Computed values

| Formula | Space group | Case | Method | Electron affinity [eV] | measured |
|---|---|---|---|---|---|
| In₂GaP₃(100) slab | I4̄m2, tetragonal | thickness t = 8.2 Å | GGA-PBE | 4.0 | - |
| w-BN | P63mc | (11-20) surface, 5.1 Å film | GGA-PBEsol | 2.8 | BN (cubic, F-43m): electron affinity -0.3 eV |
| B1 CdSe(110) slab | - | thickness t = 4.0 Å | DFT-LDA | 4.6 | CdSe (hexagonal, P63mc): electron affinity 4.95 eV |
| galena (PbS) | Fm-3m | (001) surface, 14.8 Å film | GGA-PBEsol | 3.6 | PbS (Fm-3m): electron affinity 4.6 eV (300 K) |
| MgZnSe₂(112̄0) slab | P3m1, trigonal | thickness t = 6.2 Å | revPBE+D3 | 3.4 | - |
| GaS | R3̄m, rhombohedral | nanosheet, N = 3 layers | PBEsol+D3 | 3.9 | - |
| Sb2Se3 | Pnma | sheet, 1 layer | SCAN | 4.4 | Sb2Se3 (Pnma): electron affinity 4.15 eV |
| periclase (MgO) | - | (001) slab, thickness t = 16.8 Å | GGA-PBE | 1.5 | MgO (Fm-3m): electron affinity 1 eV |
| 4H-SnS₂ | P6₃mc, hexagonal | nanosheet, N = 2 layers | rSCAN | 5.4 | SnS2 (P-3m1): electron affinity 4.2 eV |
| K2BrI | P4/mmm | (110) surface, 14.8 Å film | GGA-PBE | 2.0 | - |
| TiSiO₄(010) slab | Cmmm, orthorhombic | thickness t = 12.7 Å | PBEsol+U | 6.1 | - |
| Ga₃AlAs₄(112̄0) slab | P3m1, trigonal | thickness t = 8.0 Å | WC | 3.8 | - |
| GeTe | - | nanosheet | HSE03 | 3.3 | - |
| alpha-cristobalite-like CO₂(001) slab | - | thickness t = 7.0 Å | r²SCAN | 3.6 | - |
| chalcopyrite BeSnAs₂(110) slab | - | thickness t = 7.9 Å | r²SCAN | 4.5 | - |
| YSc2N3 | Cmcm | (001) surface, 7.0 Å film | r2SCAN+D3(BJ)-ATM | 2.7 | - |